## Y₃RhSi₃ (P-1, triclinic), bismuth incorporated on the silicon sublattice (Bi_Si) (next to 1 Rh, 1 Si and 7 Y), site fraction 1/12
r2SCAN results
density of states within about 0.4 eV of the Fermi level: 0.518 states/eV per atom

## Ag₅Cu₂ (R-3m, rhombohedral), palladium incorporated on the silver sublattice (Pd_Ag) (site 1 of 3), site fraction 1/20
PET-MAD-S 1.6 (machine-learned potential) results
substitution energy: -0.34 eV

## ZrNb₂MoS₈ (Imm2, orthorhombic), neutral hydrogen interstitial (Hᵢ), calculated in a cell of 24 atoms
optB88-vdW results
remark: doubtful: a missing or small moment may come from starting with too little spin, or none
net spin moment of the cell: 0.024 μB
largest spin moment on one atom: 0.006 μB

## Mn₄NiAuN₂ (11-20) (P-6m2, hexagonal), 5.6 Å thick film
r2SCAN results
net moment: 1.99 μB per atom

## chalcopyrite CuGaSe2 (I-42d), (110) surface, 4.0 Å film
PBEsol results
electron affinity: 3.73 eV
measured: CuGaSe2 (I-42d): electron affinity = 4 eV

## WCo₂Al (P4/mmm, tetragonal)
EAM (force field) results
remark: without LO-TO splitting
top optical phonon: 288 cm⁻¹

## CaRu₂C₂ (100) (I4/mmm, tetragonal), 7.5 Å thick film
HSE06 results
work function: 4.45 eV

## Ca₁₂SnSi₃O₄ (Pm, monoclinic)
MACE-MPA-0 (machine-learned potential) results
remark: doubtful
bulk modulus: 60 GPa

## NbWGe₄ (100) (C2/m, monoclinic), 12.5 Å thick film
WC results
work function: 4.15 eV

## SrBi₂O₆ (10-11) (P6₃/mcm, hexagonal), 6.6 Å thick film
r2SCAN results
remark: doubtful: it includes the strain energy of another functional's geometry
surface energy: 1.09 J/m²

## Y₂ScGa₉ (P4/mmm, tetragonal), lutetium incorporated on the yttrium sublattice (Lu_Y), site fraction 1/4
PBEsol results
substitution energy: 0.18 eV

## Ga₈TeSe₅S₂ (Pm, monoclinic), neutral interstitial tellurium (Teᵢ), 32-atom supercell, elemental reference states
r2SCAN+D3(BJ) results
defect formation energy: 2.09 eV

## LiCa₅Zn₅Sn (Imm2, orthorhombic)
r2SCAN results
energy of formation: -0.28 eV per atom

## TaRu₃Ge₂, thin (101)-oriented layer, roughly 11 angstroms thick, using the ordered phase's crystallographic axes, outermost ruthenium atoms replaced by platinum
PBEsol results
density of states within about 0.2 eV of the Fermi level: 0.494 states/eV per atom

## Cd₂Zn₃STe₄ (11-20) (R3m, rhombohedral), 8.6 Å thick film
HISS results
remark: doubtful: it includes the strain energy of another functional's geometry
surface energy: 0.18 J/m²

## SrCo₂Ga₂ (100) (I4/mmm, tetragonal), 8.3 Å thick film
HISS results
remark: doubtful: the run may have ended in a false, metastable or unconverged electronic or spin state
density of states within about 0.2 eV of the Fermi level: 0.234 states/eV per atom
spin polarisation near the Fermi level: 47.82 %